Calculated properties

Within PBEsol+DMFT, a neutral Ge-on-P antisite in Ca2Co4Ge3P [P4mm] (40-atom cell) is found to have a maximum dynamically screened moment of a d shell in the paramagnetic state of 0.244 μB and a largest instantaneous d-shell magnetic moment of 1.383 μB.
the rhombohedral BaRh2Zn (11-20) surface [#160] (4.4 Å slab) was studied in r2SCAN+SOC, where its D(E) averaged from about 0.2 eV below to about 0.2 eV above EF equals 0.810 states/eV per atom.
Within DFT-HSE06, the orthorhombic VRh2Pt (100) surface [#40] (8.6 Å slab) is found to have a workfunction of 5.23 eV.
Within DFT-r2SCAN, Ag substituting for Sc in Sc2C [P-3m1] (1 in 18) is found to have a substitution energy of 1.79 eV.
Within HSE12s+SOC, the tetragonal Zr4AuAs (101) surface [#124] (4.2 Å slab) is found to have a computed E_gap of 0.00 eV.
A15 trichromium silicide was studied in PBEsol+DMFT, where its maximum dynamically screened moment of a d shell in the paramagnetic state equals 0.161 μB and its largest instantaneous d-shell magnetic moment equals 1.919 μB.
the orthorhombic LaIrAl (010) surface [#62] (8.5 Å slab) was studied in optPBE-vdW, where its D(E) averaged from about 0.2 eV below to about 0.2 eV above EF equals 0.637 states/eV per atom.
D022 vanadium trialuminide was studied in WC (remark: doubtful: the average over energy may be far from the value at the Fermi level itself, and can even change the other way), where its D(E) averaged from about 0.4 eV below to about 0.4 eV above EF equals 0.296 states/eV per atom.
Within DFT-r2SCAN, the point defect V_{Mg}^0 (site 3 of 4) in tetragonal Mg3Y2 [#123] (40-atom cell, Y-rich growth conditions) is found to have a ΔEf of 1.16 eV.
hexagonal AuBi [#194] was studied in PET-OMat-S (machine-learned potential), where its cell volume per atom equals 26.3 A^3/atom.
Within DFT-PBEsol, the point defect P_{As} in tetragonal lanthanum arsenate [#88] (1 of 10 replaced) is found to have a substitution energy of -3.59 eV.
the rhombohedral ScInSe2 (11-20) surface [#166] (7.7 Å slab) was studied in MS2, where its conduction band minimum below the vacuum level equals 3.63 eV.
Within DFT-PBEsol, the hexagonal NbMnAs (10-10) surface [#189] (16.7 Å slab) (remark: not the ground state; doubtful) is found to have a D(E) averaged from about 0.2 eV below to about 0.2 eV above EF of 0.737 states/eV per atom, a spin polarisation in the vicinity of the Fermi level of -10.39 % and a maximum spin magnetic moment on a single atom of 2.932 μB.
rhombohedral Zn8STe7 [#160] was studied in DFT-r2SCAN, where its a-axis lattice constant equals 4.268 Å and its lattice parameter c equals 83.42 Å.
The (100) surface of LaRuIrP2 [P4/nmm] (6.3 Å film) was studied in DFT-PBEsol, where its computed E_gap equals 0.00 eV.
Within AM05, the point defect Ta_{Hf} in monoclinic CaY2HfAs4 [#10] (1 of 4 replaced) is found to have a D(E) averaged from about 0.4 eV below to about 0.4 eV above EF of 0.199 states/eV per atom.